With LDA, we obtain for LaYPt2B2N2 (#99) a DOS within ~0.2 eV of E_F of 0.276 states/eV per atom.

Calculations on RbAg2AuS2 (C2/m) (-1.6% biaxial strain in the (010) plane) with DD-RSH-CAM+SOC yield a calculated minimum direct band gap of 3.583 eV.

Calculations on Cd3HgZn2Se6 (#8) with PET-OMat-S (machine-learned potential) yield an E_f of -0.57 eV per atom.

With HSE06, we obtain for Cs2Rb2MgCd3P4 (#42) a calculated bandgap energy of 1.42 eV.

With PBEsol, we obtain for Ba2AuAs (R3m) a bulk modulus of 28 GPa.

Calculations on alpha-Bi2SeO5 (Aem2) (+4.5% biaxial strain in the (001) plane, other dimensions held) with M06-HF yield a calculated bandgap energy of 10.61 eV.

With rigid-ion Morse (force field), we obtain for calcium metagermanate perovskite (#62) ([001] axis strained by +1%, remaining dimensions unchanged) an energy difference ΔE with respect to the unstrained lattice of 1.253 meV per atom and a uniaxial stress σ (positive in tension) of 3.797 GPa.

With LDA, we obtain for Ir2ZnAl (#123) an E_f of -0.70 eV per atom.

With r²SCAN, we obtain for Al2BP3 (#156) (+1% axial strain in the [0001] direction) an energy difference ΔE with respect to the unstrained lattice of 1.206 meV per atom and a uniaxial stress σ (positive in tension) of 2.236 GPa.

Calculations on AuCu4In3 (#25) with LDA yield a volume of 17.1 A^3/atom.

Calculations on CdZn3STe3 (R3m) with MS0 yield a volume of 27.6 A^3/atom.

With SevenNet-l3i5+D3(BJ) (machine-learned potential), we obtain for SrSnSO6 (P312) a volume of 13.0 A^3/atom.